DFT results

HSE06 + spin-orbit coupling run on Al0.875Ga0.125As0.1875P0.8125/GaP heterostructure on a (001) AlP substrate finished: electron barrier from the first layer into the second = 0.453 eV, hole barrier from the first layer into the second = -0.394 eV, calculated first layer's gap = 2.090 eV, calculated second layer's gap = 2.149 eV
r2SCAN+rVV10 with HSE06 band edges run on NbAu2(10-10) [P6/mmm]/PbBr2(001) [Pnma] stack (remark: this method failed a lab check: a barrier's change between two metals on one substrate) finished: hole barrier = 3.01 eV
DFT-r2SCAN run on VSb2/Si(100) interface finished: interface energy = 0.81 J/m²
r2SCAN+rVV10 run on Fm-3m NdSe(100) on P-4m2 HgCdTe2(001) [zincblende (100)] finished: shortest distance across = 3.07 Å, interface dipole = -1.30 eV
r2SCAN+rVV10 with HSE06 band edges run on single-layer WSe2 on a Rh(111) electrode (remark: this method failed a lab check: a barrier's change between two contacts, against spectra) finished: electron barrier = 0.966 eV, hole barrier = 0.783 eV
r2SCAN+rVV10 with HSE06 band edges run on SrHfO3(010) [Pnma] on PbTiO3(100) [P4mm] finished: valence offset (film less substrate) = -1.22 eV, conduction offset (film less substrate) = 1.66 eV
r2SCAN+rVV10 run on AgGaSe2(103) [I-42d] on AgGaS2(103) [I-42d] (remark: not checked against measurements) finished: valence offset (film less substrate) = 0.38 eV, conduction offset (film less substrate) = -0.38 eV
r2SCAN+rVV10 with HSE06 band edges run on P4/nmm ThOS(001) on F-43m CuBr(100) finished: valence offset (film less substrate) = -1.05 eV, conduction offset (film less substrate) = -1.39 eV
DFT-r2SCAN run on In-doped TiSi(101)/Si(001) interface (In on Si site), 1.69·10¹⁴ at./cm² (remark: an idealized interface; this method failed its lab check) finished: energy relative to the main interface site (in place of Si, in the interior of Si) = 1.04 eV, energy relative to the main interface site (in place of Si, in the seventh atomic layer of Si) = 1.00 eV, energy relative to the main interface site (in place of Si, in the third atomic layer of Si) = 0.76 eV, energy relative to the main interface site (in place of Si, in the second atomic layer of Si) = 0.39 eV, energy relative to the main interface site (in place of Si, in the first atomic layer of Si) = 0.09 eV, energy relative to the main interface site (in place of Si, in the first atomic layer of TiSi) = 0.00 eV
r2SCAN+rVV10 run on YSi2(001) [I4_1/amd] deposited on NbRuSb(100) [F-43m] (remark: this method failed a lab check: work of separation) finished: work of separation = 2.68 J/m²
r2SCAN+rVV10 run on film of Rh(111) on TiSi2(010) (C49 type) finished: spacing = 1.75 Å
a dielectric-dependent hybrid + spin-orbit coupling run on KTaO3/K0.5Na0.5NbO3 heterostructure on a (001) PrScO3 substrate finished: hole barrier from the first layer into the second = -0.228 eV, calculated first layer's gap = 3.677 eV, calculated second layer's gap = 2.875 eV